Computed values

optB88-vdW predicts that the (110) surface of Al2SiTe (space group I-42d) (6.3 Å film) has a CBM depth below vacuum of 4.95 eV.
HSE12s predicts that the (11-20) surface of RbCrVCl6 (space group P312) (9.3 Å film) (remark: doubtful: the result may owe much to the strain of another method's geometry) has a CBM depth below vacuum of 5.28 eV.
GGA-PBEsol predicts that a KCaBrI2(0 1 0) slab (space group P21/m) (slab thickness = 9.2 Å) has a CBM depth below vacuum of 2.25 eV.
GGA-PBEsol predicts that a CdSnGe2O6(0 1 0) slab (space group C2/c) (slab thickness = 10.0 Å) has a CBM depth below vacuum of 4.05 eV.
HSE12 gives an IrSb2(0 1 0) slab (space group P21/c) (slab thickness = 13.1 Å) a CBM depth below vacuum of 4.61 eV.
As measured, BeO (P63mc) has an electron affinity of 1.5 eV. DFT-LDA predicts that a BeO(0001) slab (space group P63/m) (slab thickness = 8.3 Å) has a CBM depth below vacuum of 1.85 eV.
GGA-PBEsol gives a Ga4GeSb2Te(1 0 0) slab (space group I-42m) (slab thickness = 15.1 Å) a CBM depth below vacuum of 4.05 eV.
GGA-PBEsol gives the (001) surface of YbBr2 (space group Pnnm) (10.6 Å film) (remark: 4f levels left out) a CBM depth below vacuum of 2.23 eV.
HISS predicts that an isolated sheet of RhTeBr (space group P3m1) (1 monolayer) (remark: doubtful) has a CBM depth below vacuum of 3.80 eV.
r2SCAN+D3(BJ) predicts that an isolated sheet of CaI2 (space group R-3m) (1 monolayer) has a CBM depth below vacuum of 2.68 eV.
TM predicts that neutral antisite tin on the sulfur sublattice (next to 3 Sn) in a sheet of HfSn2S3Se3 (periodic cell with 27 atoms) (remark: doubtful) has a CBM depth below vacuum of 5.20 eV.
HISS gives a Ga3Al2P5(1 0 0) slab (space group C2) (slab thickness = 4.3 Å) a CBM depth below vacuum of 3.95 eV.
PBEsol+D3 gives a SrTe2(1 0 0) slab (space group I4/mcm) (slab thickness = 3.5 Å) a CBM depth below vacuum of 3.71 eV.
HSE gives the (001) surface of scheelite-type KTcO4 (space group I41/a) (6.3 Å film) a CBM depth below vacuum of 3.80 eV.
SCAN+rVV10 gives an isolated sheet of HfPt2S3Se3 (space group Cm) (3L) (remark: doubtful) a CBM depth below vacuum of 5.21 eV.
HSE predicts that a (001)-oriented slab of CaO2 (≈14 Å thick, Ca → Sr substitution at the outermost Ca sites) has a CBM depth below vacuum of 0.81 eV.
sX-LDA gives a HfNH(1 1 0) slab (space group F-43m) (slab thickness = 8.7 Å) a CBM depth below vacuum of 3.07 eV.
HISS predicts that a RbKC2(0 1 0) slab (space group Pnma) (slab thickness = 11.4 Å) has a CBM depth below vacuum of 0.63 eV.
r²SCAN predicts that the (010) surface of BaZnP (space group C2/m) (12.5 Å film) has a CBM depth below vacuum of 2.50 eV.
r²SCAN gives Se substituting for S (next to 2 Hf and 1 Zr) in a sheet of Hf3ZrS8 (1 in 24) a CBM depth below vacuum of 5.14 eV.
r²SCAN gives a (010)-oriented slab of Rb2AgNbS4 (thickness: approx. 14 Å) a CBM depth below vacuum of 3.16 eV.
HSE predicts that a MgAg2SiS4(1 0 0) slab (space group I-42m) (slab thickness = 13.7 Å) has a CBM depth below vacuum of 4.71 eV.
HISS+SOC gives the (110) surface of RhSbO4 (space group I41md) (11.6 Å film) a CBM depth below vacuum of 5.11 eV.
r²SCAN predicts that the (010) surface of CaH2F4 (space group Fddd) (7.5 Å film) has a CBM depth below vacuum of 1.07 eV.
HSE06+D3(BJ) gives an isolated sheet of VSnS4 (space group Pmn21) (1 monolayer) (remark: doubtful) a CBM depth below vacuum of 6.37 eV.
DFT-LDA gives a BiAlTe3(0 1 0) slab (space group P21/m) (slab thickness = 16.6 Å) a CBM depth below vacuum of 4.44 eV.
GGA-PBEsol predicts that a Rb2KOCl(1 1 0) slab (space group Cmcm) (slab thickness = 7.9 Å) has a CBM depth below vacuum of 0.98 eV.
optB88-vdW gives a SnGe(10-11) slab (space group P63/mmc) (H-terminated 10.9 Å slab) a CBM depth below vacuum of 3.79 eV.
HSE gives a sheet of MoSSe a CBM depth below vacuum of 3.92 eV.
GGA-PBEsol gives a CdZn2Se3(10-10) slab (space group P31m) (slab thickness = 18.4 Å) a CBM depth below vacuum of 4.26 eV.
HISS gives a Hg3Zn2Te5(11-20) slab (space group R3m) (slab thickness = 4.5 Å) a CBM depth below vacuum of 3.25 eV.
SOGGA predicts that the (11-20) surface of KMg2Cd2As3 (space group R-3m) (8.8 Å film) has a CBM depth below vacuum of 3.44 eV.